A Mg_Al center (site 2 of 2) in GaAl6BN8 (P-4m2) (1 in every 12 substituted) was studied in DFT-HSE06, where its calculated maximum gap around the Fermi energy equals 4.279 eV and its calculated ε(lowest unoccupied) − ε(highest occupied) equals 0.000 eV.